According to transition-state theory on rev-vdW-DF2//r2SCAN+rVV10, MoCl5 adsorbed on a full inhibitor layer of diethyl disulfide (bound by Et2S2 → 2 C2H5S*; 2.8 per nm²), less one molecule per cell, on bare (100) face of TiN (A = 1.78 nm² per cell) (remark: not checked against measurements; the adsorbed precursor is ionized, so this holds only at about one per cell; with estimated vibrations) has an Arrhenius E_a for molecular desorption at 400 °C of 1.31 eV, a log10 of the molecular desorption rate constant in s⁻¹ at 250 °C of 4.2, a log10 of the molecular desorption rate constant in s⁻¹ at 400 °C of 7.0 and a log10 of the molecular desorption rate constant in s⁻¹ at 550 °C of 8.8.
At the optB88-vdW//r2SCAN+rVV10 level, bis(cyclopentadienyl)nickel adsorbed on a full inhibitor layer of (dimethylamino)trimethylsilane (bound by SiMe3(NMe2) + H* → SiC3H9* + C2H7N; 2.8 per nm²) on non-crystalline SiO2 with 4.1 surface OH groups per square nanometer (A = 1.45 nm² per cell) (remark: not checked against measurements; one patch of a glass that a learned potential made; the slab has a lower form) shows a non-dissociative adsorption energy (negative if bound) of -0.75 eV.